At the PBEsol on r2SCAN+rVV10 geometries level, an unsupported (001) nanosheet comprising 6 cationic layers of t-Hf0.5Zr0.5O2 (P42/nmc) (indexed on a 3.6 × 3.6 × 5.2 Å cell, Hf and Zr in alternate planes, with 1 × (O replaced by 2 Cl) on each face per 26 Å² cell) (remark: not checked against measurements; it may have no barrier to the lower form; only metastable) shows a surface energy (mean of both faces, relative to the crystal and free HCl and H2O at 0 K) of 1.16 J/m² and a ΔE vs. bulk m-phase (P21/c) and free HCl and H2O at 0 K of 415.9 meV per cation.